[DD-PBE0 on HSE06 geometries] diamond (C), Ni_C defect, charge -2, spin 1, about C3v symmetry, nucleus: Ni with 4 C at 1.77 to 1.78 Å, part of the defect and with the most spin (remark: transition-metal guests' couplings missed their lab check; much of the isotropic part may be the PAW potential's error; the orbital term is left out, and may be large): ⁶¹Ni isotropic hyperfine coupling constant a_iso = 23.5 MHz
[r²SCAN on HSE06 geometries] cubic Y2O3, Ni_Y defect, charge -1, spin 1, on the Y site with 6 O at a mean 2.28 Å, about S6 symmetry, nucleus: Ni with 6 O at 2.24 Å, part of the defect and with the most spin (remark: transition-metal guests' couplings missed their lab check; much of the isotropic part may be the PAW potential's error; the orbital term is left out, and may be large): ⁶¹Ni isotropic hyperfine coupling constant a_iso = 64.3 MHz